Q: What does rev-vdW-DF2 give for an ordered monolayer of the silanetriol C8H20O3Si (O-H* + R-Si(OH)3 → O-Si(OH)2R* + H2O, R = octyl) on hydroxylated rutile SnO2(110), with 4.7 terminal OH and 4.7 bridging OH per nm² (packing density 4.66 molecules/nm², 2 per supercell) (remark: sensitive to the slab's thickness; the silanes aren't cross-linked)?
A: The number of gauche defects in the chains is 0 per cell, the average number of bonds formed with the substrate is 1 per molecule and the mean bond length between adsorbate Si and surface O is 1.69 Å.

Task: estimate the rev-vdW-DF2 result for an ordered monolayer of the amine C4H11N (R-NH2 → RNH2*, R = butyl) on bare WC(0001), ending in W (4.55 molecules per nm², 1 per cell).
Answer: number of gauche defects in the chains 0 per cell, average number of bonds formed with the substrate 1 per molecule and N_ads–W_surf bond distance 2.33 Å

Q: What does rev-vdW-DF2 give for an ordered monolayer of the sulfonic acid C10H5F17O3S (R-SO3H → RSO3* + H*, R = 1H,1H,2H,2H-perfluorodecyl, H* on a surface anion) on unfunctionalized MgO(100) (packing density 2.84 molecules/nm², 1 per supercell)?
A: The number of gauche defects in the chains is 0 per cell, the average number of bonds formed with the substrate is 2 per molecule and the mean bond length between adsorbate O and surface Mg is 2.12 Å.

Q: What does rev-vdW-DF2 give for an ordered monolayer of the amine C12H27N (R-NH2 → RNH2*, R = dodecyl) on bare (111)-oriented aluminum surface (packing density 4.15 molecules/nm², 2 per supercell)?
A: The number of gauche defects in the chains is 0 per cell, the average number of bonds formed with the substrate is 1 per molecule and the mean bond length between adsorbate N and surface Al is 2.15 Å.

Task: estimate the rev-vdW-DF2 result for an ordered monolayer of the amine C8H19N (R-NH2 → RNH2*, R = octyl) on bare wurtzite ZnO(10-10) (2.98 molecules per nm², 1 per cell).
Answer: number of gauche defects in the chains 0 per cell, average number of bonds formed with the substrate 1 per molecule and N_ads–Zn_surf bond distance 2.06 Å

Q: What does rev-vdW-DF2 give for an ordered monolayer of the phosphonic acid C11H25O4P (R-PO(OH)2 → RPO3H* + ½ H2, R = 11-hydroxyundecyl) on bare Ag(111) (3.97 molecules per nm², 2 per cell)?
A: The number of gauche defects in the chains is 0 per cell, the average number of bonds formed with the substrate is 3 per molecule and the mean bond length between adsorbate O and surface Ag is 2.38 Å.

Task: estimate the rev-vdW-DF2 result for an ordered monolayer of the alcohol C10H5F17O (R-OH → RO* + ½ H2, R = 1H,1H,2H,2H-perfluorodecyl) on bare (110)-oriented tungsten surface (packing density 2.36 molecules/nm², 1 per supercell).
Answer: number of gauche defects in the chains 0 per cell, average number of bonds formed with the substrate 3 per molecule and mean bond length between adsorbate O and surface W 2.22 Å

Task: estimate the rev-vdW-DF2 result for an ordered monolayer of the amine C4H11N (R-NH2 → RNH2*, R = butyl) on bare Cu(110) (3.72 molecules per nm², 1 per cell).
Answer: number of gauche defects in the chains 0 per cell, average number of bonds formed with the substrate 1 per molecule and N_ads–Cu_surf bond distance 2.09 Å

Q: What does rev-vdW-DF2 give for an ordered monolayer of the thiol C6H5F9S (R-SH → RS* + ½ H2, R = 1H,1H,2H,2H-perfluorohexyl) on bare TiN(100) (3.74 molecules per nm², 2 per cell)?
A: The number of gauche defects in the chains is 0 per cell, the average number of bonds formed with the substrate is 2 per molecule and the mean bond length between adsorbate S and surface Ti is 2.63 Å.

Task: estimate the rev-vdW-DF2 result for an ordered monolayer of the aminosilane C22H49NSi (O-H* + R-SiMe2(NMe2) → O-SiMe2R* + HNMe2, R = octadecyl) on monoclinic HfO2(001) hydroxylated to 7.6 bridging OH nm⁻² (packing density 2.53 molecules/nm², 2 per supercell).
Answer: number of gauche defects in the chains 1 per cell, average number of bonds formed with the substrate 1 per molecule and mean bond length between adsorbate Si and surface O 1.69 Å

Task: estimate the rev-vdW-DF2 result for an ordered monolayer of the thiol C11H24S (R-SH → RS* + ½ H2, R = undecyl) on bare NiAl(110) (4.33 molecules per nm², 1 per cell).
Answer: number of gauche defects in the chains 0 per cell, average number of bonds formed with the substrate 2 per molecule, S_ads–Ni_surf bond distance 2.27 Å and S_ads–Al_surf bond distance 2.36 Å

Task: estimate the rev-vdW-DF2 result for an ordered monolayer of the amine C12H27N (R-NH2 → RNH2*, R = dodecyl) on unfunctionalized GaN(10-10) (packing density 4.06 molecules/nm², 2 per supercell) (remark: protons moved, so the layer isn't quite the equation's product).
Answer: number of gauche defects in the chains 0 per cell, average number of bonds formed with the substrate 1 per molecule and mean bond length between adsorbate N and surface Ga 1.99 Å

Task: estimate the rev-vdW-DF2 result for an ordered monolayer of the amine C10H6F17N (R-NH2 → RNH2*, R = 1H,1H,2H,2H-perfluorodecyl) on bare tetragonal SrTiO3(001), TiO2-ended (packing density 2.2 molecules/nm², 2 per supercell).
Answer: number of gauche defects in the chains 0 per cell, average number of bonds formed with the substrate 1 per molecule and mean bond length between adsorbate N and surface Ti 2.23 Å

Task: estimate the rev-vdW-DF2 result for an ordered monolayer of the phosphonic acid C11H26NO3P (R-PO(OH)2 → RPO3H* + H*, R = 11-aminoundecyl, H* on a surface anion) on clean monoclinic ZrO2(-111) (packing density 2.25 molecules/nm², 1 per supercell) (remark: protons moved, so the layer isn't quite the equation's product).
Answer: number of gauche defects in the chains 0 per cell, average number of bonds formed with the substrate 3 per molecule and mean bond length between adsorbate O and surface Zr 2.19 Å

Task: estimate the rev-vdW-DF2 result for an ordered monolayer of the carboxylic acid C19H38O2 (R-COOH → RCOO* + ½ H2, R = octadecyl) on bare (0001)-oriented ruthenium surface (packing density 4.54 molecules/nm², 2 per supercell).
Answer: number of gauche defects in the chains 0 per cell, average number of bonds formed with the substrate 2 per molecule and mean bond length between adsorbate O and surface Ru 2.10 Å

Task: estimate the rev-vdW-DF2 result for an ordered monolayer of the carboxylic acid C13H26O2 (R-COOH → RCOO* + H*, R = dodecyl, H* on a surface anion) on clean hexagonal La2O3(0001) (packing density 2.99 molecules/nm², 2 per supercell) (remark: includes a rearrangement of the surface).
Answer: number of gauche defects in the chains 0 per cell, average number of bonds formed with the substrate 4 per molecule and mean bond length between adsorbate O and surface La 2.78 Å

Q: What does rev-vdW-DF2 give for an ordered monolayer of the phosphonic acid C11H26NO3P (R-PO(OH)2 → RPO3H* + H*, R = 11-aminoundecyl, H* on a surface anion) on α-Al2O3 (surface orientation (0001), no adsorbates) (packing density 2.56 molecules/nm², 1 per supercell) (remark: protons moved, so the layer isn't quite the equation's product; includes a rearrangement of the surface)?
A: The number of gauche defects in the chains is 0 per cell, the average number of bonds formed with the substrate is 3 per molecule and the mean bond length between adsorbate O and surface Al is 1.82 Å.